The reaction O-ZnCl* + H2O → O-Zn(OH)* + HCl (co-reactant's ligand exchange; following O-H* + ZnCl2 → O-ZnCl* + HCl; the grafted Zn is bonded to one O and two OH of the surface) on hydroxylated β-Ga2O3(010) with a terminal-OH coverage of 5.8 per nm² and a bridging-OH coverage of 5.8 per nm² (1.37 nm² simulation cell) was studied in r²SCAN+rVV10 (remark: the reference surface relaxed to a lower form), where its Bader net atomic charge on the reacting Zn atom, transition state equals 1.36 e, its Bader net atomic charge on the reacting Cl atom, transition state equals -0.58 e, its Bader net atomic charge on the reacting O atom, transition state equals -1.19 e and its Bader net atomic charge on the reacting H atom, transition state equals 0.48 e.
Within r²SCAN+rVV10, the reaction InMe3 → InMe2* + Me* (dissociative adsorption) on clean w-ZnO(10-10) (1.34 nm² simulation cell) is found to have a Bader net atomic charge on the reacting Zn atom, transition state of 1.21 e, a Bader net atomic charge on the reacting O atom, transition state of -1.29 e, a Bader net atomic charge on the reacting In atom, transition state of 1.33 e and a Bader net atomic charge on the reacting C atom, transition state of -0.55 e.